HNMe2 adsorbed on θ-TaN(0001), with a full layer of NH in the places of the next N, coverage 1.12 × 10¹⁴ cm⁻², molecular state / r²SCAN+rVV10 (remark: an idealized termination) / shortest non-bonded adsorbate H to surface Ta distance: 3.06 Å